| Formula | Space group | System | Method | Result |
|---|---|---|---|---|
| BaPd₂Au | R3̄m | (112̄0) surface plane, 6.9 Å film | PBEsol | electronic DOS in a window of about ±0.2 eV centered on the Fermi energy 0.422 states/eV per atom |
| Y₅RuIn₄ | P4/mmm | neutral missing indium atom (12-fold site), 40-atom cell | PBEsol | electronic DOS in a window of about ±0.4 eV centered on the Fermi energy 0.640 states/eV per atom |